Ir(111) (clean surface), surface Ir atom (bonded to H and 9 Ir, and to C of the adsorbate; 0.1 Å above the adsorbate-free surface's top heavy atom) beside reacted dicobalt hexacarbonyl tert-butylacetylene (split into C10H9Co2O4 (on Ir), 2 × CO (on Ir) and H (on Ir)), adsorbed at a surface density of 0.63 × 10¹⁴ per cm² by r²SCAN+rVV10 (remark: other products may be lower) => iridium–hydrogen bond length 1.86 Å, smallest bonded Ir–Ir distance 2.72 Å, maximum Ir–Ir bond length 2.79 Å, d(Ir–C_ads) 2.04 Å